At the r2SCAN+rVV10 level, MgCd2Cl6 in C2/m shows a theoretical density of 3.563 g/cm3, a nearest-neighbor distance averaged over all atoms of 2.566 Å, a unit-cell edge length a of 15.94 Å, a lattice constant b of 3.756 Å, a unit cell dimension c of 7.306 Å and a lattice angle β of the conventional cell of 100.2 degrees.
According to GFN1-xTB (tight binding), Ga4As3Bi in Amm2 (Pm order) has a volume of 27.4 Å^3/atom.
At the r2SCAN meta-GGA level, Be2Cd3SSe4 in Imm2 shows a lowest zone-centre optic mode frequency (negative when imaginary) of 40.58 cm⁻¹.
According to PBEsol+DMFT, La2FeIr4Si3 in P-4m2 (remark: not the ground state) has a largest lasting magnetic moment of any d shell in the paramagnetic regime of 2.035 μ_B and a largest instantaneous d-shell moment m_inst of 2.470 μ_B.
At the DFT (PBEsol) level, barium acetylide (BaC2) in C2/m shows a volume of 22.5 Å^3/atom.
At the PET-OMAD-S (machine-learned potential) level, ordered Zr1.5Ti1.5CN2 in Pmm2 (ε_[010] = +1.2%, uniaxial) shows a ΔE vs. the undeformed cell of 2.199 meV atom⁻¹ and an axial stress under uniaxial loading (tensile positive) of 5.307 GPa.
At the r2SCAN meta-GGA level, cubic nickel diphosphide in Pa-3 shows a B0 of 155 GPa.
At the HSE06@PBE level, IrTe6Cl3 in R-3c shows a computed bandgap of 1.57 eV.
At the DFT (PBEsol) level, Ti4Mn3Ru in Pmmm ((001) plane strained biaxially by -0.8%) shows a unit-cell edge length a of 2.950 Å, a lattice constant b of 4.183 Å, a unit cell dimension c of 8.438 Å, a theoretical density of 7.293 g/cm3, a nearest-neighbor distance averaged over all atoms of 2.543 Å and a shortest bond length from Ru to its first coordination sphere of 2.560 Å.
At the HSE06+D3(BJ) level, W3TiSe8 in P-6m2 (remark: doubtful: it includes the strain energy of another functional's geometry) shows a formation energy from the elements of -0.73 eV atom⁻¹.
At the r2SCAN0 level, GeH2ClI in Pna21 shows a computed bandgap of 5.64 eV.
At the G0W0+BSE level, ordered Sn0.5Ge0.5O2 in I-4 shows a 50th-percentile optical transition energy of 9.769 eV.
According to PBEsol+D3(BJ), Ca2MgAg4Ga3 in P-4m2 has a density of states N(E) averaged over approximately EF ± 0.2 eV of 0.470 states/eV per atom.
According to DFT (PBEsol), T′-lanthanum copper oxide has a density of states N(E) averaged over approximately EF ± 0.2 eV of 0.124 states/eV per atom.
According to HSE06 hybrid DFT, SiC2N4 in Pn-3m ((001) plane strained biaxially by +1%) has a computed bandgap of 5.59 eV.
At the RPA@r2SCAN level, NbCoSi in Imma shows a formation energy from the elements of -0.58 eV atom⁻¹.